DFT results

CCSD(T)//ωB97X-D3(BJ) run on gaseous Al(tBu)Cl2, name: (tert-butyl)dichloroaluminium finished: ionization energy without geometry relaxation = 9.71 eV, ionization energy (adiabatic) = 8.78 eV
HISS + transition-state theory with a kT/h prefactor run on regular In–O bond near the a-SiO2/a-InGaZnO4 interface (model 2), 0.4 Å into the amorphous SiO2 from interface 1, total charge 0, reaction: In-O + NH3 → In-NH2 + H-O (remark: one path at one site in one model; the bonds that change differ from those named; may include a change elsewhere in the stack; not checked against measurements) finished: common logarithm of the forward rate coefficient in s⁻¹, with zero-point correction, at 125 °C = -26.9, common logarithm of the forward rate coefficient in s⁻¹, with zero-point correction, at 400 °C = -10.4, common logarithm of the zero-point-corrected back-reaction rate in s⁻¹ at 125 °C = 11.0, common logarithm of the zero-point-corrected back-reaction rate in s⁻¹ at 400 °C = 12.0